{"formula": "Li2NaSb(110)", "sg": "Fm-3m, cubic", "case": "21.5 Å thick layer", "xc": "PBEsol", "ionization energy [eV]": 3.73}
{"formula": "SrGe2P2", "sg": "R-3m, rhombohedral", "case": "freestanding sheet, 2 ML", "xc": "LDA", "ionization energy [eV]": 4.24}
{"formula": "Nb2Mg2O7(110)", "sg": "C2/m, monoclinic", "case": "15.5 Å thick layer", "xc": "PBEsol", "ionization energy [eV]": 7.22}
{"formula": "beryllium diphosphide(001)", "sg": "P21/c, monoclinic", "case": "3.4 Å thick layer", "xc": "rSCAN", "ionization energy [eV]": 5.67}
{"formula": "Ga2MgGeN4(100)", "sg": "I-42m, tetragonal", "case": "9.2 Å thick layer", "xc": "PBEsol+D3", "ionization energy [eV]": 5.71}
{"formula": "double perovskite TiNd2MgO6(010)", "case": "8.4 Å thick layer", "xc": "PBEsol", "ionization energy [eV]": 4.32}
{"formula": "Al2SrTe4(100)", "sg": "I422, tetragonal", "case": "4.1 Å thick layer", "xc": "TASK", "ionization energy [eV]": 5.71}
{"formula": "MgBi2O6", "sg": "P42/mnm", "case": "(001) surface, 9.8 Å film", "xc": "HISS+SOC", "ionization energy [eV]": 8.74}
{"formula": "ordered Ga0.5Al1.5NP(010)", "sg": "Cm, monoclinic", "case": "8.6 Å thick layer", "xc": "HSE06", "ionization energy [eV]": 5.42}
{"formula": "VSiSb(100)", "sg": "P4/nmm, tetragonal", "case": "3.5 Å thick layer", "xc": "HSE06", "ionization energy [eV]": 4.51}
{"formula": "Ra2Sn", "sg": "Fm-3m", "case": "(111) surface, 4.9 Å film", "xc": "r²SCAN+SOC", "ionization energy [eV]": 2.21}
{"formula": "Sn3Ag2Se8(110)", "sg": "C2/m, monoclinic", "case": "13.0 Å thick layer", "xc": "HSE06", "ionization energy [eV]": 5.76}
{"formula": "NaLiCuF6", "sg": "P312", "case": "(11-20) surface, 5.0 Å film", "xc": "PBEsol", "ionization energy [eV]": 8.47}
{"formula": "Al2InP2Sb(010)", "sg": "Imm2, orthorhombic", "case": "12.4 Å thick layer", "xc": "PBEsol", "ionization energy [eV]": 4.52}
{"formula": "calcium peroxide(010)", "sg": "C2/c, monoclinic", "case": "3.5 Å thick layer", "xc": "HISS", "ionization energy [eV]": 6.93}
{"formula": "PtSnMoS6", "sg": "P312", "case": "sheet, 1 layer", "xc": "LDA", "remark": "doubtful: the cells may differ in a second way, such as a distortion that only some of them made, so their differences needn't come from the stated change", "ionization energy [eV]": 6.15}
{"formula": "AlGaBAs3(100)", "sg": "Imm2, orthorhombic", "case": "9.4 Å thick layer", "xc": "r²SCAN+D3(BJ)", "ionization energy [eV]": 4.85}
{"formula": "CdGeTeO6(11-20)", "sg": "P312, trigonal", "case": "5.1 Å thick layer", "xc": "r²SCAN", "ionization energy [eV]": 7.87}
{"formula": "Ga2Se5", "sg": "C2/m, monoclinic", "case": "freestanding sheet, 1L nanosheet", "xc": "LDA", "ionization energy [eV]": 5.50}
{"formula": "AgSr2O2Br(11-20)", "sg": "R-3m, rhombohedral", "case": "4.0 Å thick layer", "xc": "PBEsol", "ionization energy [eV]": 3.98}
{"formula": "In5GaSe3S3", "sg": "Cm", "case": "sheet, 1 layer", "xc": "rev-vdW-DF2", "ionization energy [eV]": 6.08}
{"formula": "Ba3Se2Po", "sg": "P-3m1", "case": "(10-10) surface, 12.3 Å film", "xc": "r²SCAN+D3(BJ)-ATM", "ionization energy [eV]": 3.89}
{"formula": "BiAsSe3", "sg": "R3m, rhombohedral", "case": "freestanding sheet, 3 ML", "xc": "rVV10", "ionization energy [eV]": 5.66}
{"formula": "ordered AgCl0.5Br0.5(010)", "sg": "Fmm2, orthorhombic", "case": "11.8 Å thick layer", "xc": "HSE06", "ionization energy [eV]": 7.01}
{"formula": "Ac2MgO4(100)", "sg": "I4/mmm, tetragonal", "case": "9.8 Å thick layer", "xc": "SOGGA", "ionization energy [eV]": 3.71}
{"formula": "Cd5MgTe6(010)", "sg": "Cm, monoclinic", "case": "20.6 Å thick layer", "xc": "HSE06", "ionization energy [eV]": 5.89}
{"formula": "Pt2HfS6", "sg": "R-3, rhombohedral", "case": "freestanding sheet, 2 ML", "xc": "HISS+SOC", "ionization energy [eV]": 7.10}
{"formula": "CaSrSi(110)", "sg": "F-43m, cubic", "case": "5.2 Å thick layer", "xc": "HSE06", "ionization energy [eV]": 3.01}
{"formula": "Gd2S3-type scandium oxide(100)", "case": "11.2 Å thick layer", "xc": "mBEEF", "ionization energy [eV]": 7.02}
{"formula": "germanium diiodide", "sg": "P63mc, hexagonal", "case": "freestanding sheet, 4 ML", "xc": "rev-vdW-DF2", "remark": "doubtful", "ionization energy [eV]": 5.81}
{"formula": "PtRb2As2(100)", "sg": "Cmcm, orthorhombic", "case": "13.2 Å thick layer", "xc": "HLE16", "ionization energy [eV]": 2.95}
{"formula": "Ba2AuP", "case": "(110) film, about 8 Å thick (on the ordered crystal's own axes), with As for the outermost P", "xc": "PBEsol", "ionization energy [eV]": 3.07}